Simulation summary

We ran RPBE on a (210)-oriented orthorhombic CoNiSi surface (Pnma) and found that its adsorption energy of whole CO in RPBE is -1.89 eV. When a (12-31)-oriented hexagonal Mg2Fe3Ni9P7 surface (P-6) is calculated with RPBE, the adsorption energy of whole CO in RPBE is -1.82 eV.